Calculated properties

Formula & Symmetry & Case & Method & Remark & Result \\
\hline
SrPb$_{2}$Se$_{3}$ & P$\bar{3}$m1, trigonal & - & PET-MAD-S 1.6 (machine-learned potential) & - & isotropic shear modulus μ (Hill approximation) 26.42 GPa; Young's modulus (Voigt–Reuss–Hill average) 66.89 GPa; elastic tensor component C$_{11}$ 80.79 GPa; elastic tensor component C$_{12}$ 26.25 GPa; elastic tensor component C$_{13}$ 36.23 GPa; elastic tensor component C$_{33}$ 69.41 GPa \\
Te$_{4}$As$_{3}$PI$_{4}$ & P3m1, trigonal & - & rVV10 & without LO-TO splitting & maximum zone-center phonon frequency (no LO-TO splitting) 239 cm-1 \\
In$_{2}$Ga$_{3}$Al$_{2}$Sb$_{7}$ & R3m, rhombohedral & - & SCAN+rVV10 & doubtful: it includes the strain energy of another functional's geometry & E$_{form}$ -0.1 eV per atom \\
CaAuCuSi$_{2}$ & I$\bar{4}$m2, tetragonal & - & MACE-MPA-0 (machine-learned potential) & - & cell volume per atom 18 Å^3/atom \\
V4C3 & Cmmm & - & vdW-DF3-opt1 & - & E$_{form}$ -0.6 eV per atom \\
Zr$_{2}$Nb$_{2}$CN$_{3}$ & P4mm, tetragonal & - & r²SCAN & - & E$_{form}$ -1.4 eV per atom \\
InGaS$_{2}$ & P2$_{1}$/m, monoclinic & +1.6% biaxial strain in the (010) plane & GGA-PBEsol & - & E$_{strain}$ 1.739 meV/atom; ⟨σ$_{∥}$⟩ (tension positive) 0.628 GPa \\
RbKAlF$_{5}$ & Pmmm, orthorhombic & - & vdW-DF3-opt2 & - & lowest zone-center optical phonon frequency (negative if imaginary) 72.24 cm-1 \\
Rb$_{2}$CdO$_{2}$ & I4/mmm, tetragonal & - & r²SCAN & - & effective mass of electrons 0.68 m_0 \\
KTlI$_{2}$ & R3m, rhombohedral & +3% uniaxial strain along [11-20] & HSE & - & calculated band gap 3.6 eV \\
InAlO3 & R3m & - & PBEsol+D3(BJ) & - & isotropic shear modulus μ (Hill approximation) 87.12 GPa; Young's modulus (Voigt–Reuss–Hill average) 227.3 GPa; elastic tensor component C$_{11}$ 295.4 GPa; elastic tensor component C$_{12}$ 156.1 GPa; elastic tensor component C$_{13}$ 127.3 GPa \\
Cu$_{2}$InGaS$_{4}$ & I$\bar{4}$, tetragonal & - & PET-OMat-S (machine-learned potential) & - & cell volume per atom 20 Å^3/atom \\